Calculated properties

Mo atom at the [1-100]-axis symmetric tilt grain boundary on the (11-23) plane of hcp Ru, areal solute density 1/0.83 nm⁻²; r2SCAN (remark: this method missed its lab check); segregation energy from a substitutional site in bulk Ru (negative if bound) (most stable site) -0.34 eV